Within PW91, trigonal CdPbSSe in P3m1 is found to have a mean electron effective mass of 0.23 m_e.
Within rev-vdW-DF2, orthorhombic PAsO₄ in Pnma (under biaxial strain of -2.4% in the (001) plane) is found to have a mean electron effective mass of 1.12 m_e.
Within r²SCAN, CdZn5S6 in P3m1 (at 1.5 GPa) is found to have a mean electron effective mass of 0.20 m_e.
Within r2SCAN+rVV10, orthorhombic magnesium germanium nitride in Pna2₁ (under biaxial strain of -3% in the (001) plane) is found to have a mean electron effective mass of 0.28 m_e.
orthorhombic Sn₂GeSiO₈ in Pmmm (-1.6% strain applied along the [100] axis) was studied in vdW-DF-C09, where its mean electron effective mass equals 0.20 m_e.
monoclinic Sc₂AlGaO₆ in Cm (under biaxial strain of -1.2% in the (010) plane) was studied in rSCAN, where its mean electron effective mass equals 0.60 m_e.
monoclinic Ge₂SiN₄ in Cc was studied in PBE, where its mean electron effective mass equals 0.30 m_e.
Within mBJ, Zn6Te5S in P31m is found to have a mean electron effective mass of 0.21 m_e.
orthorhombic magnesium silicon arsenide (MgSiAs₂) in Pna2₁ was studied in GLLB-SC, where its mean electron effective mass equals 0.41 m_e.
cubic ordered Ge₀.₅Si₀.₅O₂ in F4̄3m was studied in r²SCAN, where its mean electron effective mass equals 0.50 m_e.
Within rSCAN, tetragonal Ca₂AlTaO₆ in P4/mmm (remark: doubtful) is found to have a mean electron effective mass of 0.42 m_e.
Within r²SCAN, rhombohedral CsBiF₄ in R3̄m (external pressure of 6 GPa) (remark: doubtful) is found to have a mean electron effective mass of 1.27 m_e.
orthorhombic ordered Ge₀.₂₅Si₀.₇₅O₂ in Immm (under biaxial strain of -1.5% in the (010) plane) was studied in optB88-vdW, where its mean electron effective mass equals 0.45 m_e.
monoclinic SiGeP₂O in P2₁ (under biaxial strain of +1.5% in the (010) plane) was studied in PBEsol, where its mean electron effective mass equals 0.40 m_e.
ZrTi3N4Cl4 in Cmm2 was studied in r²SCAN, where its mean electron effective mass equals 0.52 m_e.
An atomically thin sheet of arsenic trisulfide (As₂S₃) was studied in PBE, where its mean electron effective mass equals 0.90 m_e.
Pb3HfTi2O9 in Cmmm was studied in PBE (remark: doubtful), where its mean electron effective mass equals 0.76 m_e.
Within GLLB-SC, an atomically thin sheet of GeBiSbTe₄ is found to have a mean electron effective mass of 0.11 m_e.
Within LDA, orthorhombic perovskite barium metaplumbate (-0.5% strain applied along the [100] axis) is found to have a mean electron effective mass of 0.51 m_e.
Within PBEsol, orthorhombic tantalum pentoxide (Ta₂O₅) in Pmm2 (-0.5% strain applied along the [100] axis) is found to have a mean electron effective mass of 0.55 m_e.
Within PBE, tetragonal K₂PbSnBr₆ in P4/mmm (external pressure of 0.5 GPa) is found to have a mean electron effective mass of 0.17 m_e.
Within PBEsol, CdHgZn2S4 in Cm is found to have a mean electron effective mass of 0.10 m_e.
Within PBEsol, rhombohedral Sc₃GaO₆ in R3 (using the In₃GaO₆ cell parameters) (remark: doubtful) is found to have a mean electron effective mass of 1.66 m_e.
Within PBEsol, tetragonal KLaZr₂O₆ in I4̄2m ((001) biaxial strain, ε_∥ = -3.6%, ε_⊥ = 0) is found to have a mean electron effective mass of 1.08 m_e.
Within PBE, low quartz (silica) is found to have a mean electron effective mass of 0.75 m_e. In experiments on SiO2 (amorphous), the electron mass is 0.5 m_e (film, tunnelling effective mass, thermally grown thin oxide, Fowler-Nordheim tunnelling).
GaInAlN3 in Imm2 was studied in PBEsol (remark: doubtful), where its mean electron effective mass equals 0.27 m_e.
Within rev-vdW-DF2, monoclinic Cs₂AlGaS₄ in C2 is found to have a mean electron effective mass of 0.36 m_e.
tetragonal Ba₃ZrTi₂O₉ in P4mm was studied in PBEsol+U, where its mean electron effective mass equals 0.69 m_e.
Within SCAN, orthorhombic RbLiTa₂O₆ in Pmm2 is found to have a mean electron effective mass of 0.49 m_e.
tetragonal CsLiCdF₄ in P4/mmm (using the CsLiCoF₄ cell parameters) was studied in r²SCAN, where its mean electron effective mass equals 0.57 m_e.
Within rev-vdW-DF2, h-boron nitride (+1% strain applied along the [11̄00] axis) is found to have a mean electron effective mass of 0.52 m_e.
Within SCAN, LaTeCl in P4/nmm (-3.6% uniaxial strain along [110]) is found to have a mean electron effective mass of 0.42 m_e.